{"compound": "tetragonal ZnHfN2 (zinc hafnium nitride)", "space_group": "I4_1/amd", "method": "RPA@r2SCAN", "heat of formation [eV/atom]": -1.07}
{"compound": "tetragonal YTiSi (yttrium titanium silicide)", "space_group": "P4/nmm", "method": "DFT-r2SCAN", "heat of formation [eV/atom]": -0.73}
{"compound": "tetragonal WZr4TiN6 (tungsten zirconium titanium nitride)", "space_group": "P4mm", "method": "DFT-HSE06", "remark": "doubtful: it includes the strain energy of another functional's geometry", "heat of formation [eV/atom]": -1.45}
{"compound": "tetragonal intermetallic HfTaIn4", "space_group": "P4/mmm", "method": "BLYP", "heat of formation [eV/atom]": 0.08}
{"compound": "tetragonal Pd5InSe (palladium indium selenide)", "space_group": "P4/mmm", "method": "DFT-r2SCAN", "heat of formation [eV/atom]": -0.42}
{"compound": "tetragonal ScHfP2 (scandium hafnium phosphide)", "space_group": "P4/mmm", "method": "BEEF-vdW", "heat of formation [eV/atom]": -1.39}
{"compound": "monoclinic intermetallic MgAg2Al2", "space_group": "C2/m", "method": "DFT-PBEsol", "heat of formation [eV/atom]": -0.12}
{"compound": "orthorhombic intermetallic Nb2Ru5Ir", "space_group": "Amm2", "method": "r2SCAN+D3(BJ)-ATM", "heat of formation [eV/atom]": -0.24}
{"compound": "tetragonal Ba2Sr2Zn4Si3Ge", "space_group": "I4mm", "method": "PET-OMAD-S (machine-learned potential)", "heat of formation [eV/atom]": -0.40}
{"compound": "trigonal Hg6S2Se3Te", "space_group": "P3m1", "method": "mBEEF", "remark": "doubtful: it includes the strain energy of another functional's geometry", "heat of formation [eV/atom]": -0.18}
{"compound": "orthorhombic AgSbS3", "space_group": "Cmcm", "method": "DFT-PBEsol", "heat of formation [eV/atom]": -0.07}
{"compound": "hexagonal TiIrGe (titanium iridium germanide)", "space_group": "P-6m2", "method": "optB88-vdW", "heat of formation [eV/atom]": -0.61}